formula, space group, system, theory, remark, substitution energy [eV]
Pd25Ge9, #147, "gold replacing palladium (next to 3 Ge and 9 Pd), 1 in 25", HSE06, doubtful: it includes the strain energy of another functional's geometry, 0.8
Ti2LaKO6, #123, "antimony replacing titanium, 1 in 8", PET-OMat-S+D3(BJ) (machine-learned potential), -, 5.4
ZnIn2SSe3, P1, "I substituting for Se (site 2 of 3), 1 in 15", PET-OMat-S (machine-learned potential), -, 0.4
Ir4MgSr2Ge3, #115, "lithium replacing magnesium, 1 in 4", r2SCAN+SOC, doubtful: it includes the strain energy of another functional's geometry, 0.3
NiMg2Br6, #12, "chlorine replacing bromine (next to 2 Mg and 1 Ni), 1 in 18", r²SCAN, doubtful: it includes the strain energy of another functional's geometry, -0.5
InAl2As3, Cc, "Ge substituting for In, 1 in 8", PBEsol, doubtful, 1.1
Al2Cu2Ca, #139, "gallium replacing aluminum, 1 in 10", HSE06, -, -0.1
Zn2Mg2S3Se, #160, "aluminum replacing zinc (next to 4 S), 1 in 8", vdW-DF3-opt2, doubtful: it includes the strain energy of another functional's geometry, 0.7